Computed values

compound; functional; remark; pKa at 25 °C
the aqueous equilibrium [CrO2F(OH)] ⇌ [CrO3F]⁻ + H⁺; PBE0-D3(BJ)/SMD//B3LYP-D4 with no outer waters and a literature proton hydration energy; "the same calculation in ωB97M-V/SMD missed its lab check; the method's mean absolute error on like measurements is 4.1 log units"; -6.8
ionization of the monoanion [Fe(OH)3(H2O)]⁻ to the dianion [Fe(OH)4]²⁻ and H⁺ in aqueous media; PBE0-D3(BJ)/SMD//B3LYP-D4 with 12 explicit outer waters; "the same calculation in ωB97M-V/SMD missed its lab check; the method's mean absolute error on like measurements is 2.2 log units"; 12.3